Relaxed structures from a DFT study of a Ga vacancy near the interface of Si3N4 on the polar faces of Al0.25Ga0.75N

They can include metastable forms and reference structures, such as a clean host or a free molecule. Learned potentials proposed many of the starting structures, and made any amorphous part.

A periodic cell (Al20Ga54H21N146Si50, charge +2, net moment 1 μB), relaxed in r2SCAN:
291
Lattice="11.4786 0 0 -0.4415 11.4701 0 -0.3003 -0.2072 23.7841" pbc="T T T"
H 7.242 10.299 0.016
N 10.192 1.191 0.469
N 0.034 6.619 0.534
N 9.168 4.398 0.679
N 6.982 1.971 0.781
N 3.826 2.706 0.832
N 0.743 3.515 0.835
N 6.082 5.017 0.767
N 10.558 9.668 0.835
N 4.298 11.072 0.771
N 8.287 7.354 0.906
N 5.237 8.029 0.901
N 2.111 8.89 0.869
N 1.627 0.399 1.039
N 3.096 5.789 0.956
N 7.455 10.409 0.998
Ga 8.734 2.487 1.224
Al 0.384 1.681 1.343
Ga 10.123 7.832 1.293
Al 9.234 10.96 1.288
Ga 6.53 0.269 1.411
Ga 3.374 0.888 1.421
Ga 5.682 3.18 1.385
Ga 2.569 4.079 1.449
Ga 10.941 4.861 1.39
Ga 7.825 5.556 1.437
Al 4.76 6.256 1.44
Ga 1.78 7.025 1.351
Al 0.822 10.164 1.447
Ga 6.981 8.619 1.532
Ga 3.907 9.321 1.471
N 8.777 2.494 3.243
N 9.209 10.921 3.221
N 0.328 1.762 3.264
N 10.951 4.832 3.308
N 10.081 7.804 3.265
N 6.515 0.192 3.365
N 3.498 0.944 3.38
N 5.653 3.304 3.353
N 2.567 4.034 3.404
N 7.814 5.525 3.365
N 4.816 6.315 3.37
N 1.721 7.08 3.363
N 6.945 8.594 3.447
N 3.902 9.306 3.406
N 0.832 10.049 3.41
Ga 1.678 0.485 3.818
Ga 10.078 1.227 3.93
Ga 6.988 1.998 3.919
Ga 9.189 4.261 3.935
Al 3.037 5.803 3.904
Al 2.168 8.8 3.934
Ga 10.456 9.59 3.891
Ga 3.901 2.744 3.981
Ga 0.791 3.515 3.955
Al 6.076 5.037 3.961
Ga -0.053 6.591 3.974
Ga 8.319 7.313 3.963
Al 5.217 8.059 4.002
Ga 7.436 10.421 3.956
Ga 4.342 11.13 4.024
N 2.987 5.828 5.845
N 1.681 0.458 5.877
N 10.093 1.199 5.88
N 6.979 1.936 5.899
N 3.882 2.727 5.932
N 0.768 3.521 5.916
N 9.241 4.27 5.89
N 6.085 5.02 5.85
N -0.041 6.53 5.936
N 8.32 7.327 5.909
N 5.182 8.117 5.891
N 2.175 8.819 5.869
N 10.477 9.559 5.903
N 7.414 10.438 5.908
Ga 0.799 10.11 6.012
N 4.359 11.113 5.989
Al 6.548 0.195 6.534
Ga 0.357 1.728 6.548
Ga 8.754 2.469 6.508
Ga 5.663 3.236 6.524
Ga 2.56 4.032 6.506
Al 10.967 4.768 6.499
Ga 7.853 5.517 6.472
Ga 4.766 6.303 6.502
Al 1.704 7.067 6.462
Ga 6.976 8.634 6.481
Al 3.897 9.357 6.508
Ga 3.451 0.944 6.551
Ga 10.076 7.769 6.643
Ga 9.196 10.898 6.561
N 6.533 0.194 8.444
N 10.976 4.784 8.397
N 7.812 5.529 8.411
N 1.676 7.108 8.363
N 6.982 8.619 8.431
N 3.917 9.325 8.412
N 3.405 0.982 8.528
N 0.403 1.722 8.528
N 8.756 2.489 8.452
N 5.627 3.274 8.486
N 2.601 3.998 8.476
N 4.811 6.316 8.47
N 9.199 10.948 8.465
N 0.52 10.253 8.842
Ga -0.141 6.626 8.942
Ga 8.353 7.329 8.93
Ga 9.184 4.29 9.012
Al 6.098 5.024 9.043
Al 5.268 8.076 9.024
N -0.487 9.74 9.017
Ga 10.073 1.204 9.129
Ga 6.983 1.986 9.09
Al 3.91 2.765 9.102
Ga 0.825 3.549 9.135
Ga 3.018 5.78 9.088
Ga 7.486 10.406 9.101
Ga 4.325 11.139 9.091
Ga 2.339 8.658 9.227
Al 1.735 0.667 9.266
N 8.391 7.421 10.842
N 9.199 4.331 10.934
N 6.136 5.023 10.934
N -0.031 6.703 10.874
N 5.221 8.106 10.905
N 3.904 2.78 10.998
N 2.957 5.867 11.027
N 4.27 11.066 11.023
N 1.684 0.473 11.123
N 10.068 1.306 11.071
N 7.041 1.999 11.06
N 0.814 3.521 11.128
N 2.192 8.838 11.113
N 7.454 10.434 11.065
Ga 10.96 4.904 11.501
Ga 7.007 8.617 11.54
Ga 6.481 0.191 11.607
Al 8.785 2.601 11.579
Ga 5.678 3.248 11.638
Ga 7.879 5.648 11.551
Ga 4.79 6.287 11.559
Ga 10.107 7.936 11.568
Ga 3.498 0.995 11.744
Al 0.33 1.74 11.689
Al 1.658 7.085 11.68
Al 3.97 9.294 11.651
N 10.571 9.813 11.749
Ga 2.605 4.073 11.795
Ga 9.099 11.089 11.883
Ga 0.996 10.168 12.023
H 3.649 1.132 13.309
H 0.24 1.517 13.256
N 6.099 0.058 13.436
N 8.948 2.969 13.382
N 10.816 5.229 13.426
N 5.018 6.125 13.448
N 6.99 8.291 13.42
N 8.104 5.804 13.464
N 1.399 7.191 13.537
N 9.998 7.808 13.463
N 4.082 8.71 13.563
N 5.578 3.165 13.723
N 2.957 4.303 13.655
N 9.018 0.038 13.845
H 0.004 4.554 13.847
H 6.552 3.417 13.938
Si 9.166 4.59 13.922
N 1.647 9.867 13.866
Si 8.392 7.443 14.005
Si 5.506 7.63 14.044
H 4.283 9.636 13.978
Si -0.192 6.854 14.124
Si 4.56 4.676 14.218
H 0.452 2.665 14.299
Si 2.414 8.354 14.34
H 9.322 11.011 14.393
Si 5.617 1.383 14.483
Si 6.953 11.226 14.514
Si 8.84 1.766 14.591
N 0.555 3.42 14.988
Si 2.178 3.918 15.123
Si 0.916 10.626 15.145
N 7.263 1.428 15.173
N 1.529 0.83 15.385
N 10.683 10.66 15.536
N 9.219 4.352 15.586
N 3.381 2.758 15.701
N 8.475 7.888 15.7
N 4.663 0.485 15.778
N 10.106 1.863 15.775
N 5.703 7.672 15.75
N 6.587 10.196 15.79
N 4.713 4.857 15.945
N -0.378 6.812 15.863
Si 10.629 3.483 16.026
N 2.82 8.05 16.012
Si -0.099 0.823 16.149
Si 3.029 1.201 16.151
H 9.043 5.131 16.207
N 1.953 5.274 16.241
Si 7.043 8.611 16.301
Si 4.545 3.365 16.847
Si 9.808 7.602 16.752
Si 4.386 7.938 16.756
N 1.292 10.032 16.768
Si 5.268 10.88 16.793
H 6.44 2.097 16.946
Si 0.505 5.766 17.01
Si 3.444 5.412 17.058
Si -0.364 10.21 17.163
N 4.25 9.585 17.388
N 11.08 4.226 17.468
Si 2.517 9.171 17.47
N 5.7 2.386 17.592
H 6.812 6.053 17.688
N 2.596 1.37 17.793
N 10.299 8.927 17.796
N -0.144 0.327 17.866
N 9.399 6.443 17.933
N 6.854 0.133 18.037
N 4.063 6.714 17.956
N 7.088 8.778 18.009
N 3.49 4.02 18.053
H 2.042 0.63 18.198
N 0.607 6.761 18.441
H 8.738 2.151 18.523
Si 7.928 5.999 18.645
Si 7.373 10.371 18.742
Si 2.671 2.747 18.798
Si 10.063 3.894 18.911
Si 5.915 1.288 19.019
N 9.645 2.215 18.979
N 8.356 4.437 19.196
Si 10.567 6.52 19.223
N 2.113 8.852 19.197
Si 10.358 0.693 19.279
N 8.979 10.679 19.363
Si 10.109 9.302 19.504
Si 6.503 8.131 19.574
Si 4.276 6.285 19.682
N 4.979 -0.058 19.813
N 1.297 3.033 19.828
Si 1.606 7.273 19.8
N 10.932 4.988 19.933
N 3.812 2.311 19.982
N 5.425 4.911 20.025
N 2.565 5.865 20.13
N 7.499 6.867 20.099
N 4.895 7.931 20.129
N 6.402 2.485 20.239
N 9.899 7.774 20.172
N 6.641 9.759 20.176
Si 7.109 4.055 20.294
N 2.141 0.323 20.361
Si 1.717 10.068 20.439
Si 1.128 4.66 20.469
N -0.028 9.891 20.458
Si 3.772 0.748 20.648
Si 4.895 3.377 20.616
Si 4.782 9.738 20.659
Si 1.125 1.598 20.906
N 10.985 0.939 20.996
H -0.387 10.707 20.97
Si 8.693 7.378 21.323
N 0.704 7.371 21.421
H 0.161 8.235 21.378
N 3.136 9.878 21.535
Si 7.262 10.096 21.773
N 8.363 0.287 22.008
N 7.343 4.329 22.037
N 0.776 4.827 22.185
N 9.543 6.03 22.217
N 8.209 8.75 22.183
H 7.553 0.839 22.316
N 4.067 0.943 22.332
N 4.501 3.652 22.272
N 5.532 10.148 22.266
Si 9.8 1.259 22.358
N 1.658 2.284 22.404
N 10.102 3.037 22.377
H 5.465 6.149 22.405
Si -0.167 6.237 22.489
Si 8.952 4.406 22.683
Si 5.759 4.755 22.793
Si 4.048 10.827 22.801
Si 3.418 2.414 22.891
Si 0.363 3.348 22.891
H 1.863 8.686 23.628
H 10.237 9.45 23.592
H 7.919 7.303 23.678
H 4.973 7.876 23.664

A periodic cell (Al20Ga54H21N146Si50, charge +3), relaxed in r2SCAN:
291
Lattice="11.4786 0 0 -0.4415 11.4701 0 -0.3003 -0.2072 23.7841" pbc="T T T"
H 7.247 10.296 0.018
N 10.191 1.192 0.467
N 0.032 6.621 0.534
N 9.167 4.398 0.677
N 6.981 1.97 0.773
N 3.826 2.707 0.831
N 0.742 3.514 0.836
N 6.08 5.016 0.765
N 10.557 9.669 0.831
N 4.295 11.073 0.772
N 8.287 7.354 0.909
N 5.236 8.031 0.901
N 2.111 8.891 0.864
N 1.626 0.402 1.011
N 3.089 5.79 0.966
N 7.455 10.409 1
Ga 8.731 2.487 1.234
Al 0.384 1.678 1.348
Ga 10.12 7.839 1.306
Al 9.235 10.958 1.298
Ga 6.531 0.269 1.418
Ga 3.368 0.887 1.431
Ga 5.683 3.178 1.394
Ga 10.939 4.859 1.397
Ga 7.826 5.557 1.443
Al 4.766 6.261 1.445
Ga 1.77 7.037 1.365
Al 0.821 10.168 1.444
Ga 2.565 4.07 1.458
Ga 6.98 8.619 1.54
Ga 3.904 9.323 1.48
N 8.777 2.496 3.242
N 9.211 10.922 3.225
N 0.335 1.759 3.263
N 10.951 4.833 3.309
N 10.082 7.809 3.269
N 6.515 0.195 3.365
N 3.491 0.946 3.382
N 5.653 3.305 3.353
N 2.567 4.041 3.404
N 7.812 5.528 3.366
N 4.81 6.315 3.368
N 1.722 7.084 3.365
N 6.943 8.595 3.45
N 3.898 9.309 3.41
N 0.833 10.055 3.391
Ga 1.675 0.477 3.848
Ga 10.08 1.228 3.934
Ga 6.988 1.999 3.928
Ga 9.187 4.264 3.942
Al 3.035 5.808 3.921
Al 2.159 8.813 3.945
Ga 10.469 9.597 3.903
Ga 3.901 2.745 3.986
Ga 0.79 3.515 3.961
Al 6.075 5.039 3.966
Ga -0.056 6.594 3.982
Ga 8.32 7.317 3.97
Al 5.214 8.063 4.007
Ga 7.437 10.423 3.962
Ga 4.341 11.133 4.029
N 1.681 0.458 5.886
N 10.095 1.205 5.879
N 6.978 1.941 5.901
N 3.881 2.732 5.934
N 0.769 3.526 5.918
N 9.24 4.276 5.892
N 6.084 5.026 5.853
N 2.986 5.834 5.852
N -0.041 6.536 5.939
N 8.321 7.332 5.912
N 5.18 8.12 5.893
N 2.169 8.827 5.878
N 10.479 9.563 5.909
N 7.413 10.442 5.908
N 4.357 11.118 5.989
Ga 0.795 10.114 6.091
Al 6.548 0.198 6.537
Ga 8.755 2.474 6.511
Ga 5.663 3.241 6.529
Ga 2.559 4.037 6.514
Al 10.967 4.774 6.504
Ga 7.854 5.524 6.478
Ga 4.766 6.308 6.51
Al 1.702 7.072 6.471
Ga 6.976 8.638 6.485
Al 3.897 9.361 6.513
Ga 3.452 0.949 6.558
Ga 0.357 1.733 6.555
Ga 9.195 10.904 6.566
Ga 10.075 7.776 6.652
N 6.531 0.199 8.443
N 10.975 4.792 8.402
N 7.813 5.538 8.415
N 1.675 7.112 8.37
N 6.982 8.622 8.433
N 3.916 9.331 8.415
N 3.408 0.991 8.532
N 0.408 1.728 8.53
N 8.756 2.497 8.452
N 5.627 3.28 8.49
N 2.602 4.005 8.482
N 4.81 6.322 8.477
N 9.197 10.959 8.463
N 0.552 10.265 8.792
Ga 8.354 7.338 8.943
Ga 9.183 4.295 9.014
Al 6.099 5.031 9.042
Ga -0.144 6.637 8.954
Al 5.268 8.083 9.027
Ga 10.078 1.208 9.126
Ga 6.986 1.988 9.086
Al 3.909 2.77 9.102
Ga 0.824 3.554 9.135
Ga 3.016 5.789 9.09
N -0.451 9.76 9.055
Ga 7.49 10.41 9.094
Ga 4.324 11.145 9.089
Ga 2.329 8.673 9.224
Al 1.736 0.663 9.269
N 9.196 4.334 10.938
N 6.139 5.029 10.936
N -0.038 6.71 10.885
N 8.397 7.426 10.856
N 5.223 8.11 10.911
N 3.907 2.789 11.006
N 2.96 5.87 11.037
N 4.272 11.07 11.023
N 1.701 0.499 11.133
N 10.075 1.325 11.065
N 7.042 1.998 11.061
N 0.816 3.534 11.132
N 2.193 8.839 11.112
N 7.458 10.435 11.055
Ga 10.955 4.916 11.492
Ga 7.885 5.657 11.54
Ga 4.794 6.292 11.548
Ga 7.014 8.624 11.537
Ga 6.493 0.183 11.591
Al 8.787 2.598 11.575
Ga 5.686 3.253 11.621
Ga 10.12 7.995 11.578
Al 3.963 9.298 11.643
N 10.591 9.834 11.59
Ga 3.507 0.996 11.74
Al 0.332 1.751 11.685
Al 1.65 7.091 11.672
Ga 2.605 4.077 11.776
Ga 9.155 11.059 11.802
Ga 0.946 10.167 11.972
H 3.733 1.158 13.315
H 0.237 1.558 13.26
N 6.103 0.024 13.424
N 8.934 2.963 13.385
N 10.806 5.21 13.427
N 6.986 8.289 13.427
N 8.083 5.793 13.47
N 5.021 6.117 13.452
N 1.397 7.168 13.544
N 9.985 7.763 13.476
N 4.075 8.7 13.565
N 5.584 3.158 13.729
N 2.971 4.298 13.671
N 9.019 0.034 13.828
H -0.009 4.529 13.829
H 6.561 3.4 13.936
Si 9.156 4.579 13.92
N 1.634 9.853 13.852
Si 8.386 7.432 14.01
Si 5.503 7.634 14.041
H 4.275 9.629 13.974
Si -0.204 6.831 14.122
Si 4.589 4.664 14.224
H 0.452 2.672 14.299
Si 2.401 8.352 14.324
Si 5.618 1.361 14.442
H 9.326 10.999 14.356
Si 6.964 11.207 14.495
Si 8.838 1.743 14.572
N 0.551 3.42 15.003
Si 2.161 3.935 15.137
Si 0.905 10.613 15.128
N 7.255 1.409 15.154
N 1.524 0.819 15.374
N 10.676 10.654 15.534
N 9.212 4.356 15.59
N 3.352 2.773 15.716
N 8.47 7.878 15.71
N 4.66 0.495 15.765
N 10.097 1.86 15.773
N 5.7 7.665 15.752
N 6.584 10.19 15.787
N -0.376 6.803 15.871
Si 10.614 3.479 16.029
N 4.726 4.85 15.952
N 2.82 8.044 16.012
Si -0.109 0.818 16.137
Si 3.021 1.192 16.131
H 9.04 5.143 16.2
N 1.959 5.283 16.259
Si 7.041 8.605 16.3
Si 4.551 3.363 16.845
Si 9.808 7.598 16.751
Si 4.387 7.934 16.755
N 1.286 10.028 16.762
Si 5.274 10.887 16.776
H 6.436 2.082 16.938
Si 0.495 5.763 17.016
Si 3.457 5.414 17.063
Si -0.368 10.209 17.158
N 4.237 9.592 17.367
N 11.076 4.223 17.473
Si 2.506 9.17 17.466
N 5.687 2.36 17.581
H 6.814 6.047 17.689
N 2.59 1.367 17.779
N 10.3 8.923 17.799
N -0.143 0.326 17.863
N 9.403 6.447 17.946
N 6.845 0.128 18.035
N 4.069 6.716 17.96
N 7.08 8.777 18.01
H 1.976 0.652 18.146
N 3.495 4.015 18.052
H 8.739 2.147 18.519
N 0.607 6.755 18.452
Si 7.931 5.994 18.645
Si 7.369 10.37 18.741
Si 2.673 2.737 18.795
Si 10.063 3.889 18.911
Si 5.903 1.276 19.02
N 9.643 2.213 18.981
N 8.363 4.436 19.201
Si 10.569 6.52 19.233
N 2.113 8.849 19.193
Si 10.36 0.693 19.279
N 8.976 10.68 19.36
Si 10.105 9.31 19.497
Si 6.505 8.136 19.574
Si 4.282 6.286 19.686
N 4.978 -0.073 19.814
N 1.311 3.032 19.832
Si 1.611 7.271 19.802
N 10.944 4.984 19.933
N 3.836 2.294 19.954
N 5.429 4.908 20.013
N 2.571 5.865 20.132
N 7.507 6.873 20.1
N 4.899 7.928 20.131
N 6.405 2.484 20.222
N 9.892 7.78 20.179
N 6.643 9.76 20.179
Si 7.119 4.049 20.297
N 2.14 0.322 20.351
Si 1.716 10.067 20.436
Si 1.143 4.656 20.479
N -0.03 9.887 20.457
Si 3.772 0.74 20.647
Si 4.896 3.375 20.611
Si 4.782 9.733 20.667
Si 1.123 1.593 20.91
N 10.985 0.933 20.996
H -0.393 10.696 20.981
Si 8.689 7.375 21.34
N 0.688 7.366 21.407
H 0.164 8.242 21.381
N 3.131 9.875 21.532
Si 7.258 10.101 21.779
N 8.359 0.288 22.011
N 7.343 4.322 22.034
N 0.779 4.827 22.188
N 9.544 6.024 22.211
N 8.201 8.749 22.186
N 4.067 0.942 22.326
N 4.497 3.648 22.262
N 5.527 10.148 22.265
H 7.558 0.829 22.36
Si 9.801 1.255 22.37
N 1.66 2.284 22.401
N 10.106 3.035 22.372
H 5.463 6.139 22.393
Si -0.169 6.234 22.501
Si 8.952 4.398 22.689
Si 5.758 4.749 22.797
Si 4.044 10.828 22.81
Si 3.417 2.41 22.895
Si 0.364 3.345 22.895
H 1.868 8.685 23.624
H 10.233 9.452 23.589
H 7.915 7.302 23.683
H 4.972 7.881 23.664

A periodic cell (Al20Ga54H21N146Si50, charge +1), relaxed in r2SCAN:
291
Lattice="11.4786 0 0 -0.4415 11.4701 0 -0.3003 -0.2072 23.7841" pbc="T T T"
H 7.254 10.304 0.017
N 10.191 1.192 0.472
N 0.034 6.62 0.537
N 9.168 4.399 0.679
N 6.982 1.972 0.78
N 3.825 2.707 0.832
N 0.743 3.515 0.836
N 6.081 5.018 0.767
N 10.556 9.669 0.828
N 4.297 11.072 0.772
N 8.289 7.357 0.908
N 5.236 8.032 0.903
N 2.112 8.891 0.861
N 1.626 0.401 1.007
N 3.094 5.793 0.954
N 7.458 10.412 1.001
Ga 8.734 2.488 1.228
Al 0.388 1.678 1.345
Ga 10.125 7.837 1.303
Al 9.237 10.96 1.298
Ga 6.529 0.27 1.413
Ga 3.366 0.888 1.424
Ga 5.681 3.181 1.388
Ga 10.942 4.862 1.393
Ga 7.826 5.559 1.439
Al 4.758 6.259 1.443
Ga 1.779 7.03 1.36
Al 0.822 10.169 1.436
Ga 2.569 4.083 1.451
Ga 6.98 8.621 1.534
Ga 3.902 9.323 1.478
N 8.778 2.498 3.243
N 9.214 10.92 3.227
N 0.337 1.758 3.265
N 10.952 4.834 3.309
N 10.083 7.812 3.271
N 6.515 0.195 3.364
N 3.49 0.945 3.381
N 5.652 3.307 3.353
N 2.567 4.04 3.404
N 7.813 5.53 3.365
N 4.815 6.318 3.37
N 1.721 7.089 3.369
N 6.942 8.597 3.447
N 3.895 9.309 3.411
N 0.832 10.054 3.382
Ga 1.675 0.469 3.848
Ga 10.081 1.229 3.934
Ga 6.988 2.001 3.923
Ga 9.189 4.266 3.94
Al 3.035 5.811 3.912
Al 2.152 8.818 3.949
Ga 10.477 9.598 3.911
Ga 3.898 2.745 3.983
Ga 0.792 3.515 3.958
Al 6.076 5.041 3.964
Ga -0.055 6.596 3.984
Ga 8.322 7.319 3.97
Al 5.214 8.063 4.006
Ga 7.438 10.423 3.96
Ga 4.34 11.134 4.028
N 2.986 5.835 5.848
N 1.68 0.456 5.886
N 10.095 1.205 5.879
N 6.978 1.941 5.898
N 3.881 2.732 5.931
N 0.768 3.527 5.916
N 9.24 4.278 5.89
N 6.085 5.026 5.851
N -0.043 6.537 5.939
N 8.321 7.333 5.909
N 5.18 8.121 5.891
N 2.166 8.832 5.882
N 10.48 9.563 5.915
N 7.411 10.442 5.906
N 4.358 11.118 5.987
Ga 0.792 10.115 6.147
Al 6.548 0.199 6.538
Ga 8.755 2.475 6.512
Ga 5.663 3.242 6.529
Ga 2.559 4.038 6.514
Al 10.967 4.776 6.507
Ga 7.854 5.527 6.481
Ga 4.765 6.309 6.51
Al 1.701 7.072 6.471
Ga 6.976 8.637 6.488
Al 3.897 9.362 6.515
Ga 3.451 0.95 6.561
Ga 0.358 1.734 6.557
Ga 9.193 10.904 6.571
Ga 10.072 7.774 6.672
N 6.527 0.202 8.441
N 8.755 2.501 8.449
N 10.976 4.793 8.401
N 7.813 5.541 8.415
N 1.676 7.113 8.367
N 6.981 8.622 8.432
N 3.917 9.331 8.413
N 3.408 0.992 8.53
N 0.409 1.726 8.527
N 5.628 3.282 8.486
N 2.602 4.005 8.478
N 4.811 6.323 8.473
N 9.186 10.963 8.461
N 0.576 10.273 8.758
Ga 9.184 4.298 9.02
Al 6.1 5.032 9.049
Ga -0.142 6.638 8.964
Ga 8.361 7.342 8.953
Al 5.268 8.084 9.032
Ga 10.077 1.207 9.127
Ga 6.985 1.99 9.092
Al 3.91 2.771 9.108
Ga 0.824 3.553 9.141
Ga 3.015 5.79 9.095
N -0.421 9.761 9.071
Ga 7.487 10.411 9.099
Ga 4.324 11.146 9.096
Ga 2.329 8.675 9.227
Al 1.736 0.653 9.271
N 9.195 4.334 10.937
N 6.137 5.03 10.935
N -0.038 6.709 10.887
N 8.401 7.425 10.86
N 5.222 8.111 10.911
N 3.909 2.79 11.002
N 2.957 5.872 11.03
N 4.274 11.072 11.024
N 1.702 0.504 11.13
N 10.074 1.329 11.06
N 7.042 2.002 11.059
N 0.814 3.535 11.128
N 2.198 8.839 11.109
N 7.455 10.435 11.055
Ga 10.954 4.919 11.505
Ga 7.016 8.62 11.547
N 10.607 9.844 11.477
Ga 6.494 0.187 11.605
Al 8.789 2.599 11.58
Ga 5.683 3.255 11.638
Ga 7.883 5.657 11.559
Ga 4.789 6.292 11.559
Ga 10.126 8.011 11.601
Ga 3.503 1.001 11.746
Al 0.334 1.751 11.685
Al 1.651 7.092 11.68
Al 3.964 9.299 11.653
Ga 2.603 4.08 11.793
Ga 9.17 11.049 11.783
Ga 0.938 10.166 11.966
H 3.704 1.15 13.314
H 0.235 1.552 13.255
N 6.099 0.035 13.43
N 8.944 2.958 13.384
N 10.806 5.214 13.431
N 6.992 8.279 13.427
N 8.077 5.779 13.473
N 5.006 6.122 13.45
N 1.391 7.178 13.54
N 9.992 7.803 13.494
N 4.077 8.705 13.565
N 5.581 3.162 13.724
N 2.955 4.291 13.658
N 9.018 0.03 13.824
H -0.005 4.539 13.842
N 1.631 9.859 13.847
H 6.553 3.415 13.942
Si 9.154 4.579 13.922
Si 8.403 7.419 14.004
Si 5.505 7.625 14.041
H 4.275 9.632 13.98
Si -0.214 6.85 14.12
Si 4.559 4.669 14.216
H 0.448 2.666 14.297
Si 2.398 8.352 14.329
H 9.322 10.995 14.356
Si 5.615 1.366 14.466
Si 6.962 11.209 14.5
Si 8.842 1.741 14.575
N 0.555 3.41 15
Si 2.176 3.911 15.124
Si 0.911 10.617 15.129
N 7.261 1.412 15.162
N 1.528 0.821 15.382
N 10.681 10.655 15.535
N 9.213 4.344 15.59
N 3.378 2.75 15.706
N 8.466 7.862 15.71
N 4.662 0.476 15.775
N 10.101 1.854 15.774
N 5.697 7.664 15.751
N 6.59 10.187 15.788
N 4.713 4.848 15.946
N -0.377 6.799 15.87
Si 10.622 3.475 16.025
N 2.814 8.046 16.011
Si -0.101 0.817 16.14
Si 3.027 1.191 16.146
H 9.045 5.131 16.202
N 1.954 5.264 16.249
Si 7.042 8.598 16.297
Si 9.807 7.591 16.749
Si 4.545 3.356 16.843
Si 4.38 7.933 16.75
N 1.291 10.03 16.764
Si 5.269 10.871 16.782
H 6.432 2.081 16.934
Si 0.503 5.759 17.009
Si 3.446 5.404 17.057
Si -0.364 10.204 17.157
N 4.249 9.58 17.387
N 11.075 4.218 17.471
Si 2.514 9.168 17.461
N 5.702 2.377 17.588
H 6.81 6.049 17.692
N 2.597 1.362 17.793
N 10.301 8.92 17.795
N -0.146 0.322 17.864
N 9.399 6.439 17.941
N 6.855 0.126 18.035
N 4.062 6.708 17.956
N 7.085 8.772 18.009
N 3.495 4.013 18.057
H 2.035 0.625 18.192
N 0.607 6.751 18.447
H 8.75 2.142 18.495
Si 7.928 5.995 18.647
Si 7.373 10.364 18.738
Si 2.67 2.741 18.795
Si 10.061 3.889 18.909
Si 5.92 1.282 19.013
N 9.64 2.209 18.983
N 8.354 4.432 19.198
Si 10.567 6.515 19.225
N 2.112 8.849 19.195
Si 10.358 0.687 19.275
N 8.978 10.673 19.364
Si 10.11 9.297 19.498
Si 6.501 8.127 19.572
Si 4.275 6.282 19.679
N 4.979 -0.059 19.814
N 1.294 3.029 19.825
Si 1.606 7.269 19.798
N 10.928 4.981 19.937
N 3.804 2.31 19.988
N 5.424 4.908 20.027
N 2.565 5.862 20.133
N 7.498 6.864 20.102
N 4.894 7.927 20.13
N 6.397 2.481 20.237
N 9.901 7.772 20.175
N 6.639 9.756 20.175
Si 7.108 4.05 20.293
N 2.14 0.319 20.364
Si 1.717 10.064 20.436
Si 1.125 4.656 20.468
N -0.028 9.888 20.456
Si 3.772 0.746 20.649
Si 4.892 3.374 20.614
Si 4.782 9.736 20.657
Si 1.124 1.596 20.905
N 10.984 0.936 20.997
H -0.388 10.702 20.969
Si 8.693 7.376 21.322
N 0.705 7.369 21.423
H 0.162 8.233 21.38
N 3.136 9.875 21.534
Si 7.261 10.094 21.772
N 8.363 0.284 22.011
N 7.343 4.324 22.037
N 0.775 4.826 22.186
N 9.543 6.029 22.219
N 8.207 8.747 22.184
H 7.555 0.834 22.328
N 4.067 0.941 22.332
N 4.502 3.649 22.273
N 5.531 10.147 22.266
Si 9.802 1.256 22.36
N 1.659 2.285 22.402
N 10.102 3.035 22.379
H 5.466 6.146 22.403
Si -0.166 6.237 22.492
Si 8.952 4.404 22.685
Si 5.759 4.752 22.793
Si 4.047 10.825 22.802
Si 3.417 2.412 22.892
Si 0.364 3.347 22.892
H 1.87 8.679 23.621
H 10.222 9.448 23.586
H 7.924 7.307 23.681
H 4.969 7.881 23.666
